{"formula": "zinc-blende GaP", "sg": "F-43m", "xc": "HSE06@PBE", "calculated smallest direct gap [eV]": 2.784, "measured": "smallest direct gap 2.76 eV (E0 transition)"}